| crystal | case | theory | remark | result |
|---|---|---|---|---|
| Co segregating to the (21-31) twin boundary of hexagonal close-packed Ru | most favorable segregation site, 1 solute per 0.93 nm² | r²SCAN | - | shortest Co–Ru interatomic distance involving the solute 2.33 angstrom; Bader charge of the Co solute 0.16 e; local magnetic moment of the Co solute from Hirshfeld analysis 1.57 μ_B; V<sub>Voronoi</sub> of the Co solute 13.2 Å3 |
| single Au adatom on a pseudomorphic Au overlayer one atomic layer thick on W(110) | - | transition-state theory on PBEsol with r2SCAN+rVV10's prefactor | not checked against measurements; the added element's arrangement is assumed; the prefactor is assumed, and may be tenfold off | per-path rate constant for adatom exchange with a surface atom at 25 °C 0.00068 s⁻¹; per-path rate constant for adatom exchange with a surface atom at 100 °C 0.76 s⁻¹; per-path rate constant for adatom exchange with a surface atom at 250 °C 2300 s⁻¹; per-path rate constant for adatom exchange with a surface atom at 400 °C 190000 s⁻¹ |